Computed values

α-quartz SiO2(0001) with 9.7 F per nm², etch step (*O)2SiF2 + HF(g) + NH3(g) → (*O)SiF3 + *OH + NH3(g) (HF breaking the Si-O back bond, with NH3 as the proton's relay), 1.44 nm² cell | rev-vdW-DF2//r2SCAN+rVV10 (remark: not checked against measurements) | energy of the separated products relative to the separated reactants 0.00 eV | reaction energy from separated reactants to separated products at the most favorable site found -0.32 eV | energy change on forming the adsorbed products from the separated reactants -0.70 eV
hydrogen-doped In2O3 (Ia-3) containing 4.8×10²⁰ cm⁻³ of substitutional H_O (1.04% of that sublattice), periodic array of neutral dopants, at the undoped r2SCAN lattice, site symmetry 1 | DFT (r2SCAN) (remark: not checked against measurements) | average distance from H to its nearest neighbors 2.293 Å | shortest bond length around H 2.050 Å | maximum nearest-neighbour distance of H 2.496 Å | displacement Δr of H relative to the host lattice site 0.20 Å | mean NN distance d_NN of the replaced atom (undoped host) 2.188 Å
cubic dysprosium oxide, boron at an interstitial site (B_i) | DD-RSH-CAM (remark: a lower state may be missing; a charge may not be stable; this method missed its lab check) | lowest stable charge state -3 e
the aqueous cleavage of the Si-N bond of Si(NH2)2(OH)-NH2 (a cluster model of silicon nitride) by H2F3⁻, 3 further explicit waters, etchant at 1 mol/L, associative path | DLPNO-CCSD(T)/CBS//B3LYP-D4 plus ωB97M-V/SMD solvation (remark: this method missed its lab check; the change with temperature is unreliable; ωB97M-V's Si-N barriers are far below those from measured etch rates) | log10 of the pseudo-first-order Eyring rate constant per bond in s⁻¹ at 80 °C and 1 mol/L etchant 9.0